{"compound": "calcium cadmium sulfide (Ca3CdS4)", "space_group": "Pmmm, No. 47", "method": "LDA", "median energy of the optical transitions [eV]": 5.399}
{"compound": "hafnium zirconium molybdenum oxide (HfZrMo4O16)", "space_group": "C2, No. 5", "system": "-0.5% isotropic strain within the (001) plane", "method": "r2SCAN", "median energy of the optical transitions [eV]": 7.026, "energy relative to the unstrained cell [meV/atom]": 0.548, "mean in-plane stress, positive in tension [GPa]": -1.064}
{"compound": "Ag2CaSiS4", "space_group": "Pmn21, No. 31", "system": "+3% isotropic strain within the (001) plane", "method": "TASK", "median energy of the optical transitions [eV]": 7.573}
{"compound": "YGaN2", "space_group": "P-3m1", "method": "MS2", "median energy of the optical transitions [eV]": 4.744}
{"compound": "ZnN4H8Cl2", "space_group": "C2/m", "method": "PBEsol", "median energy of the optical transitions [eV]": 9.630}
{"compound": "TeO3", "space_group": "P-421c", "method": "r2SCAN", "median energy of the optical transitions [eV]": 5.880}
{"compound": "ordered GeTe0.5S1.5", "space_group": "C2, No. 5", "method": "r2SCAN", "median energy of the optical transitions [eV]": 5.210}
{"compound": "CsTaSb2O8", "space_group": "C2/m, No. 12", "system": "lattice fixed to that of CsTaAs2O8", "method": "TASK", "median energy of the optical transitions [eV]": 9.661}
{"compound": "Ag3P11", "space_group": "Cm", "method": "r2SCAN", "median energy of the optical transitions [eV]": 4.201}
{"compound": "Al3B3N3SbP2", "space_group": "P31m, No. 157", "system": "+1.5% isotropic strain within the (0001) plane", "method": "SCAN", "median energy of the optical transitions [eV]": 5.815, "energy relative to the unstrained cell [meV/atom]": 6.765, "mean in-plane stress, positive in tension [GPa]": 5.873}
{"compound": "antifluorite Mg2Ge", "space_group": "Fm-3m", "system": "+2% uniaxial strain along [001], other dimensions held", "method": "LDA", "median energy of the optical transitions [eV]": 2.577}
{"compound": "Ba2BiTaO6", "space_group": "R-3", "method": "PBEsol", "median energy of the optical transitions [eV]": 6.404}
{"compound": "MgCd3SeTe3", "space_group": "P3m1", "system": "-2.4% biaxial strain in the (0001) plane", "method": "PBEsol", "median energy of the optical transitions [eV]": 4.348, "energy relative to the unstrained cell [meV/atom]": 8.856, "mean in-plane stress, positive in tension [GPa]": -1.761}
{"compound": "β-SrGeP2O8", "system": "+2.4% isotropic strain within the (001) plane", "method": "PBEsol", "median energy of the optical transitions [eV]": 11.27, "energy relative to the unstrained cell [meV/atom]": 8.878, "mean in-plane stress, positive in tension [GPa]": 5.087}
{"compound": "ruthenium oxide (RuO4)", "space_group": "C2/c, No. 15", "system": "[100] axis strained uniaxially by -0.75%", "method": "rev-vdW-DF2", "median energy of the optical transitions [eV]": 4.298, "energy relative to the unstrained cell [meV/atom]": 0.030, "uniaxial stress, positive in tension [GPa]": -0.211}
{"compound": "CdGeP2 chalcopyrite", "system": "+1.6% isotropic strain within the (110) plane", "method": "HLE17", "median energy of the optical transitions [eV]": 4.101}